{"compound": "Cd3I5Cl", "space_group": "P31m", "method": "rev-vdW-DF2", "density [g/cm³]": 5.39, "energy above competing phases [meV/atom]": 11}
{"compound": "SrY2Te3", "space_group": "P63/mmc", "method": "DFT (r2SCAN)", "bulk modulus [GPa]": 52}
{"compound": "Na3Cu3SeS2", "space_group": "Cmcm", "method": "r2SCAN+rVV10", "calculated Kane energy of the transition across the least direct gap [eV]": 3.38}
{"compound": "Zn2InPS2", "space_group": "Pca2_1", "method": "r2SCAN+rVV10", "bulk modulus [GPa]": 74}
{"compound": "Li3Ti4Pd2Pt2In3Sn", "space_group": "Cm", "method": "r2SCAN+rVV10", "net moment [μB/atom]": 0.00}
{"compound": "Rb2MgGeTe4", "space_group": "C2/c", "method": "r2SCAN+rVV10", "bulk modulus [GPa]": 19}
{"compound": "CuAlGeSiAs4", "space_group": "I-4", "method": "hybrid DFT (HSE06)", "birefringence at 193 nm on HSE06's bands": 0.050, "refractive index at 193 nm on HSE06's bands": 1.83}
{"compound": "cobalt aluminum germanide (CoAl4Ge)", "space_group": "I4/mcm", "system": "spin-orbit: if heavy", "method": "DFT (r2SCAN)", "resistivity at 300 K of a square wire 8 nm wide in r2SCAN, with any correction for spin-orbit coupling [μΩ cm]": 27.0}
{"compound": "Y3O2Cl", "space_group": "P6_3/mmc", "system": "start: r²SCAN", "method": "G0W0 from r2SCAN", "lifetime of electrons at 2 eV by G0W0 [fs]": 5.0, "inelastic mean free path of electrons at 2 eV by G0W0 [nm]": 1.7, "lifetime of holes at 2 eV by G0W0 [fs]": 1.9, "inelastic mean free path of holes at 2 eV by G0W0 [nm]": 0.6, "inelastic mean free path of electrons at 5 eV by G0W0 [nm]": 0.4}
{"compound": "Li5Pd4As", "space_group": "P4/m", "method": "DFT (r2SCAN)", "net moment [μB/atom]": 0.00}
{"compound": "iridium osmium oxide (IrOs2O6)", "space_group": "P4_2/mnm", "method": "DFT (r2SCAN)", "largest atomic moment [μB]": 0.30, "magnetisation [T]": 0.00, "size of the spin polarisation at Fermi level [%]": 0.00, "lead of parallel spins over the best other order [meV per magnetic atom]": -6}
{"compound": "Pt16Sn16S15", "space_group": "R3", "method": "DFT (r2SCAN)", "bulk modulus [GPa]": 116}
{"compound": "Tl-Bi compound TlBi", "space_group": "Pm-3m", "method": "DFT (r2SCAN)", "calculated band gap [eV]": 0.00}
{"compound": "Mg7Ge2Bi2", "space_group": "P42/mmc", "system": "temperature: 300", "method": "Boltzmann equation in PET-MAD, on a structure that the potential relaxed and DFT didn't", "mean lattice thermal conductivity at 300 K by the Boltzmann equation in a learned potential [W/(m K)]": 2.00, "lattice thermal conductivity in its best direction at 300 K by the Boltzmann equation in a learned potential [W/(m K)]": 2.34, "lattice thermal conductivity in its worst direction at 300 K by the Boltzmann equation in a learned potential [W/(m K)]": 1.82, "ratio of the best direction's lattice thermal conductivity to the worst's at 300 K by the Boltzmann equation in a learned potential": 1.29, "mean lattice thermal conductivity with one isotope of each element at 300 K by the Boltzmann equation in a learned potential [W/(m K)]": 2.03, "mean width of the phonons, as a share of their frequency, at 300 K by the Boltzmann equation in a learned potential [%]": 2.08}
{"compound": "magnesium cobalt boride (MgCoB4)", "space_group": "P6/mmm", "method": "DFT (r2SCAN)", "bulk modulus [GPa]": 177}
{"compound": "niobium(IV) telluride", "space_group": "P6_3/mmc", "method": "r2SCAN+D4", "remark": "the magnetic order is undecided", "net moment [μB/atom]": 0.00}
{"compound": "corundum-type dicobalt trioxide", "method": "hybrid DFT (HSE06)", "net moment [μB/atom]": 0.00}
{"compound": "YAl3O6", "space_group": "C2/m", "method": "DFT (r2SCAN)", "energy of formation [eV/atom]": -3.40}
{"compound": "Tl2CuCdScTe4", "space_group": "P3m1", "system": "temperature: 600, bands: hse06, carriers: holes, doping: 19", "method": "AMSET without the carriers' screening of phonons (r2SCAN's bands fitted to HSE06's, with spin-orbit coupling)", "Seebeck coefficient with 10¹⁹ holes per cm³ at 600 K by AMSET [μV/K]": 336, "peak power factor with holes at 600 K by AMSET [μW/(cm K²)]": 5.9, "peak power factor with holes at 600 K by AMSET along the best axis [μW/(cm K²)]": 7.8, "ratio of the best axis's peak power factor with holes at 600 K by AMSET to the worst axis's at that doping": 4.1, "peak figure of merit with holes at 600 K for an assumed lattice": 0.29}
{"compound": "dimolybdenum pentoxide", "space_group": "C2/c", "system": "gap: HSE06, wavelength: 193, thickness: 500", "method": "r2SCAN+U with independent particles and HSE06's gap", "spread of the onset of absorption between polarisations [eV]": 0.31, "absorption coefficient at 193 nm [per μm]": 87.70, "limiting solar efficiency of a film 500 nm thick [%]": 28.2, "electronic permittivity by independent particles": 9.02}
{"compound": "Be2Si3CN4", "space_group": "C2", "method": "hybrid DFT (HSE06)", "volume [Å³/atom]": 8.7}
{"compound": "KLaNi4P4", "space_group": "P4/nmm", "system": "(001) surface, no spin", "method": "DFT (r2SCAN)", "surface energy [J/m2]": 0.43}
{"compound": "titanium rhenium oxide (Ti3ReO8)", "space_group": "P2/m", "method": "DFT (r2SCAN)", "energy of formation [eV/atom]": -2.87}
{"compound": "(001)-oriented BeCP2 surface", "space_group": "I-42d", "method": "r2SCAN+rVV10", "remark": "may be polar", "surface energy [J/m2]": 1.67}